Computed values

| Crystal | Symmetry | Functional | Result |
|---|---|---|---|
| BaCaPt | Pnma, no. 62 | PBEsol | net moment 0.00 μB per atom |
| ZrCu$_{4}$In | F$\bar{4}$3m, no. 216 | r2SCAN | energy of formation -0.16 eV per atom |